Computed values

Pd₂RhLa₂ in Amm2, orthorhombic by r2SCAN => Pd 4d electron count per atom (filled states) 9.3, Pd 4d-band center vs. EF (occupied states) -3.08 eV
CoFeAs in P6̄2m, hexagonal by r2SCAN => As 4p electron count per atom (filled states) 3.9, As 4p-band center vs. EF (occupied states) -5.37 eV
InYLi₂Br₆ in R3, rhombohedral by r²SCAN+rVV10 => Y 4d electron count per atom (filled states) 1.6, In 5s electron count per atom (filled states) 1.9, centre of gravity of the occupied In 5s states with respect to the top of the valence band -2.14 eV, In 5p electron count per atom (filled states) 0.8, Br 4p electron count per atom (filled states) 5.5, centre of gravity of the occupied Br 4p states with respect to the top of the valence band -2.52 eV
SrSnAs₂O₈ in P3̄, trigonal by r2SCAN => Sn 5s electron count per atom (filled states) 0.6, centre of gravity of the occupied Sn 5s states with respect to the top of the valence band -7.50 eV, Sn 5p electron count per atom (filled states) 0.9, centre of gravity of the occupied Sn 5p states with respect to the top of the valence band -5.03 eV, As 4s electron count per atom (filled states) 0.5, centre of gravity of the occupied As 4s states with respect to the top of the valence band -8.44 eV
C₇H₁₃InO₂ in P1̄, triclinic by r²SCAN+rVV10 => In 5s electron count per atom (filled states) 0.9, centre of gravity of the occupied In 5s states with respect to the top of the valence band -4.14 eV, In 5p electron count per atom (filled states) 1.0, centre of gravity of the occupied In 5p states with respect to the top of the valence band -3.76 eV, H 1s electron count per atom (filled states) 0.7, centre of gravity of the occupied H 1s states with respect to the top of the valence band -5.30 eV
chromium aluminum carbide in R3̄m, rhombohedral by r2SCAN => Cr 3d electron count per atom (filled states) 5.0, Cr 3d-band center vs. EF (occupied states) -2.65 eV, Al 3p electron count per atom (filled states) 2.2, Al 3p-band center vs. EF (occupied states) -3.54 eV, C 2p electron count per atom (filled states) 3.3, C 2p-band center vs. EF (occupied states) -4.78 eV
BeCa₂Ge₂O₇ in P4̄2₁m, tetragonal by r2SCAN => Ge 4s electron count per atom (filled states) 0.6, centre of gravity of the occupied Ge 4s states with respect to the top of the valence band -6.55 eV, Ge 4p electron count per atom (filled states) 1.0, centre of gravity of the occupied Ge 4p states with respect to the top of the valence band -3.63 eV, O 2p electron count per atom (filled states) 5.1, centre of gravity of the occupied O 2p states with respect to the top of the valence band -1.96 eV
KTlBa2F8 in P2/m by r2SCAN => K 3p electron count per atom (filled states) 6.0, centre of gravity of the occupied K 3p states with respect to the top of the valence band -9.55 eV, Tl 6s electron count per atom (filled states) 0.7, centre of gravity of the occupied Tl 6s states with respect to the top of the valence band -4.79 eV, Tl 6p electron count per atom (filled states) 0.5, centre of gravity of the occupied Tl 6p states with respect to the top of the valence band -2.85 eV
PuNpK₂S₄ in P2/m, monoclinic by r²SCAN+rVV10 => K 3p electron count per atom (filled states) 6.0, centre of gravity of the occupied K 3p states with respect to the top of the valence band -14.60 eV, Np 6d electron count per atom (filled states) 1.9, Np 5f electron count per atom (filled states) 4.2, centre of gravity of the occupied Np 5f states with respect to the top of the valence band -0.75 eV, Pu 6d electron count per atom (filled states) 2.0
AlGaCuSr in R3m, rhombohedral by r2SCAN => Cu 3d electron count per atom (filled states) 9.7, Cu 3d-band center vs. EF (occupied states) -3.53 eV, Ga 4s electron count per atom (filled states) 1.3, Ga 4s-band center vs. EF (occupied states) -6.24 eV, Ga 4p electron count per atom (filled states) 2.7, Ga 4p-band center vs. EF (occupied states) -2.58 eV
VK₂Cl₆ in Immm, orthorhombic by r²SCAN+U+rVV10 => K 3p electron count per atom (filled states) 6.0, centre of gravity of the occupied K 3p states with respect to the top of the valence band -11.95 eV, V 3d electron count per atom (filled states) 3.4, centre of gravity of the occupied V 3d states with respect to the top of the valence band -2.80 eV, Cl 3p electron count per atom (filled states) 5.5, centre of gravity of the occupied Cl 3p states with respect to the top of the valence band -2.05 eV
Y2CoIr3Ge4 in P-4m2 by r2SCAN => Ge 4s electron count per atom (filled states) 1.4, Ge 4s-band center vs. EF (occupied states) -9.59 eV, Ge 4p electron count per atom (filled states) 2.9, Ge 4p-band center vs. EF (occupied states) -4.04 eV
Cu2AuAl2 in C2/m by r2SCAN => Cu 3d electron count per atom (filled states) 9.7, Cu 3d-band center vs. EF (occupied states) -3.79 eV, Au 5d electron count per atom (filled states) 9.6, Au 5d-band center vs. EF (occupied states) -6.18 eV, Al 3p electron count per atom (filled states) 2.6, Al 3p-band center vs. EF (occupied states) -4.62 eV
Rh₅V₄Sb₅ in I4̄, tetragonal by r2SCAN => Sb 5p electron count per atom (filled states) 3.5, centre of gravity of the occupied Sb 5p states with respect to the top of the valence band -3.29 eV
InCd₂CuSe₄ in Cm, monoclinic by r²SCAN+rVV10 => Cu 3d electron count per atom (filled states) 9.8, Cu 3d-band center vs. EF (occupied states) -1.60 eV, Cd 4d electron count per atom (filled states) 10, Cd 4d-band center vs. EF (occupied states) -8.80 eV, In 5s electron count per atom (filled states) 1.1, In 5s-band center vs. EF (occupied states) -6.82 eV
ZrHg₃S₂Cl₆ in P3̄m1, trigonal by r²SCAN+rVV10 => Hg 5d electron count per atom (filled states) 9.9, centre of gravity of the occupied Hg 5d states with respect to the top of the valence band -5.41 eV, Zr 4d electron count per atom (filled states) 2.4, S 3p electron count per atom (filled states) 4.7, centre of gravity of the occupied S 3p states with respect to the top of the valence band -1.97 eV, Cl 3p electron count per atom (filled states) 5.5